{"formula": "a free-standing (100) film of 5 cation layers cut from cubic (Fm-3m) HfO2", "case": "bare, held to its symmetry", "xc": "HSE06 on r2SCAN+rVV10 geometries", "remark": "not checked against measurements", "total energy of the corresponding bulk phase relative to the bulk m-phase (P21/c) [meV per cation]": 237.2}